Calculated properties

Calculations on a 2D sheet of SnSeTe (cell parameters taken from WSeTe) with r2SCAN meta-GGA (remark: doubtful) yield a near-Fermi-level density of states (DOS, window half-width ≈ 0.2 eV) of 0.576 states/eV per atom.
With SCAN, we obtain for rock-salt scandium monosulphide in Fm-3m ((001) biaxial strain, ε∥ = +2%, ε⊥ = 0) a near-Fermi-level density of states (DOS, window half-width ≈ 0.2 eV) of 0.544 states/eV per atom, an average electron speed at the Fermi level of 7.109 10⁵ m/s, an E_strain of 8.090 meV atom⁻¹ and an average in-plane stress (σxx + σyy)/2 (tensile > 0) of 5.029 GPa.
With DFT (PBE), we obtain for ZrTi3N4 in C2/m (+3% biaxial strain in the (010) plane) a near-Fermi-level density of states (DOS, window half-width ≈ 0.2 eV) of 0.436 states/eV per atom, an E_strain of 27.20 meV atom⁻¹ and an average in-plane stress (σxx + σyy)/2 (tensile > 0) of 13.65 GPa.
Calculations on B2 MgLa in Pm-3m with DFT (PBE) yield a near-Fermi-level density of states (DOS, window half-width ≈ 0.2 eV) of 1.015 states/eV per atom and an average electron speed at the Fermi level of 3.733 10⁵ m/s.
With PW91, we obtain for NbWCN in Pmm2 (+2.25% shear strain between [010] and [001]) a near-Fermi-level density of states (DOS, window half-width ≈ 0.2 eV) of 0.117 states/eV per atom.
Calculations on trigonal GaAlNAs in P3m1 (cell parameters taken from GaAlNP) with SCAN yield a near-Fermi-level density of states (DOS, window half-width ≈ 0.2 eV) of 0.080 states/eV per atom.
With vdW-DF-cx, we obtain for trigonal TiVCl6 in P-31m (under uniaxial strain of +0.8% in the [0001] direction) a near-Fermi-level density of states (DOS, window half-width ≈ 0.2 eV) of 0.658 states/eV per atom, a spin polarisation near the Fermi level of 70.86 % and a largest atomic spin magnetic moment of 1.861 μB.
With PBEsol+D3(BJ), we obtain for hexagonal ZnSnN2 (zinc tin nitride) in P-6m2 (remark: doubtful) a near-Fermi-level density of states (DOS, window half-width ≈ 0.2 eV) of 0.106 states/eV per atom.
With DFT (PBEsol), we obtain for monoclinic CoPtNi2Si4 in Pm (-1% (001) biaxial strain) a near-Fermi-level density of states (DOS, window half-width ≈ 0.2 eV) of 0.289 states/eV per atom, an E_strain of 2.693 meV atom⁻¹ and an average in-plane stress (σxx + σyy)/2 (tensile > 0) of -3.464 GPa.
With r2SCAN+rVV10, we obtain for HfPtCl6 in P312 (at 3 GPa) a near-Fermi-level density of states (DOS, window half-width ≈ 0.2 eV) of 0.815 states/eV per atom.
Calculations on a 2D sheet of VSnS4 (biaxial in-plane strain ε = +1.5%) with DFT-LDA yield a near-Fermi-level density of states (DOS, window half-width ≈ 0.2 eV) of 0.522 states/eV per atom, a spin polarisation near the Fermi level of 11.38 %, a largest atomic spin magnetic moment of 0.337 μB, an E_strain of 3.559 meV atom⁻¹ and a mean normal membrane stress (tension positive) of 1.219 N/m.
Calculations on LiMg in P4/mmm with LDA (VWN) yield a near-Fermi-level density of states (DOS, window half-width ≈ 0.2 eV) of 0.416 states/eV per atom.
With DFT (PBEsol), we obtain for a 2D sheet of NbWS4 (biaxial in-plane strain ε = +4%) a near-Fermi-level density of states (DOS, window half-width ≈ 0.2 eV) of 0.389 states/eV per atom, an E_strain of 44.73 meV atom⁻¹ and a mean normal membrane stress (tension positive) of 5.624 N/m.
Calculations on tetragonal Zr2Ge2TeO in P4mm (external pressure of 7.5 GPa) with DFT (PBE) (remark: doubtful: the average over energy may be far from the value at the Fermi level itself, and can even change the other way) yield a near-Fermi-level density of states (DOS, window half-width ≈ 0.2 eV) of 0.162 states/eV per atom.
With DFT (PBEsol), we obtain for cubic Ba2NiWS6 in Fm-3m a near-Fermi-level density of states (DOS, window half-width ≈ 0.2 eV) of 0.396 states/eV per atom.
With DFT (PBE), we obtain for rhombohedral Li2Cd2NP in R3m a near-Fermi-level density of states (DOS, window half-width ≈ 0.2 eV) of 0.053 states/eV per atom.